DFT results

When In2P2SnO8 (P-3) is calculated with BEEF-vdW, the computed bandgap is 3.07 eV.

When CsKNaP (P-3m1) is calculated with r2SCAN0, the computed bandgap is 1.89 eV.

We ran HISS on monoclinic PdNi3 (C2/m) (no spin) and found that its computed bandgap is 0.00 eV.

When trigonal PdPt2NiGe2 (P3m1) (at 4.5 GPa) is calculated with LAK, the computed bandgap is 0.00 eV.

When MgCdTe2 (Pmn21) is calculated with r2SCAN, the computed bandgap is 1.99 eV.

We ran mBEEF on tetragonal Hg2SiTe4 (I-42m) and found that its computed bandgap is 0.93 eV.

We ran SCAN0 on monoclinic C6Cl4O2 (P2_1/c) and found that its computed bandgap is 3.43 eV.

When orthorhombic V2FePt5 (Cmmm) is calculated with PBEsol+DMFT, the computed bandgap is 0.00 eV.